DFT results

r²SCAN+rVV10 run on YIn2Sn [P4/mmm] finished: volumetric mass density = 7.36 g/cm3, energy relative to the most stable decomposition products = 9 meV/atom, cohesive energy (E_coh) = 3.81 eV per atom, D(EF) = 0.45 per eV per atom
DFT (r2SCAN) run on Nb3Te4 [P63/m] finished: magnetic moment = 0.00 μB/atom